Within r2SCAN meta-GGA, lanthanum interstitial in amorphous SiOCN with 11% hydrogen (net charge +2, mean of per-cell minimum-energy sites) (remark: this method missed its lab check; the glass is a bond-switching model; charge or spin leaves the guest in some cells) is found to have a shortest interatomic distance from La of 2.43 Å.

Within r2SCAN meta-GGA, interstitial La in amorphous Al2SiO5 (net charge +1, mean of per-cell minimum-energy sites) (remark: this method missed its lab check; a learned potential made the glass) is found to have a shortest interatomic distance from La of 2.30 Å.

Within r2SCAN meta-GGA, an extra La atom in phosphosilicate glass with one P to eight Si (charge 0, mean over cells' lowest sites) (remark: this method missed its lab check; the glass is a bond-switching model) is found to have a shortest interatomic distance from La of 2.19 Å.